Calculated properties

compound & space group & theory & result \\
\hline
Au3In & Pmmn & r²SCAN & R at λ = 450 nm 63 %; R at λ = 550 nm 61 %; R at λ = 633 nm 63 %; R at λ = 650 nm 66 % \\
Li2TlAlO4 & I-42m & r²SCAN & average volume per atom 11.5 A^3/atom \\
UHO & F-43m & r²SCAN & ⟨q_Bader⟩(U) 2.07 e; ⟨q_Bader⟩(O) -1.39 e; ⟨q_Bader⟩(H) -0.68 e \\
Cs3KW2S8 & P-3m1 & r2SCAN+rVV10 & average volume per atom 33.2 A^3/atom \\